Simulation summary

Q: What does r2SCAN on r2SCAN+rVV10 geometries give for a C atom (in C8H21N2Sn; bonded to 3 H and C; one of 3 alike) of the adsorbed product of the step O-H* + Sn(tBu)(NMe2)3 → O-Sn(tBu)(NMe2)2* + HNMe2 on SiO$_2$(101) (α-cristobalite, single SiOH: 4.9 nm⁻²) (adsorption density 0.61 nm⁻²) (remark: the product may have lower forms)?
A: The ground-state partial charge on C from Bader analysis is -0.05 e, the q$_{Bader}$(C) with the core hole (hole charge included) is -1.14 e, the Bader electrons gained by the adsorbate upon core-hole creation (overestimates the charge transfer) is 0.07 and the spread of initial-state C 1s binding-energy shifts over like sites (maximum minus minimum) is 0.33 eV.

Task: estimate the rev-vdW-DF2 result for an ordered monolayer of the sulfonic acid C10H5F17O3S (R-SO3H → RSO3* + ½ H2, R = 1H,1H,2H,2H-perfluorodecyl) on bare Al(111) (3.63 molecules per nm², 1 per cell) (remark: not checked against measurements; a thicker slab binds a little more weakly).
Answer: grafting energy per molecule from the vapour onto the ungrafted surface (favourable when negative) -2.80 eV and reaction energy per unit area relative to the uncoated surface and gas-phase molecules (negative = favorable) -10.2 eV/nm²

Q: What does HSE06 give for polar orthorhombic (Pca21) Hf0.5Zr0.5O2 with Y on 6.25% of the cation sites and Cl on 3.12% of the anion sites (stress-free, one quasi-random Hf15Zr15Y2O62Cl2 cell, single domain, axis 1 the long one and 3 along the polarization as counted from fluorite) (remark: not checked against measurements)?
A: The stiffness tensor element c$_{44}$ is 87 GPa, the stiffness tensor element c$_{55}$ is 78 GPa and the stiffness tensor element c$_{66}$ is 115 GPa.

Task: estimate the G0W0@ωB97X-D3(BJ)//ωB97X-D3(BJ) result for gaseous P(OMe)3 (name: trimethoxyphosphine) (remark: not checked against measurements).
Answer: negative of the energy of occupied level 15 relative to vacuum, counted from the highest, degenerate levels grouped 22.6 eV, negative of the energy of occupied level 16 relative to vacuum, counted from the highest, degenerate levels grouped 23.4 eV, negative of the energy of occupied level 17 relative to vacuum, counted from the highest, degenerate levels grouped 31.3 eV and negative of the energy of occupied level 18 relative to vacuum, counted from the highest, degenerate levels grouped 32.7 eV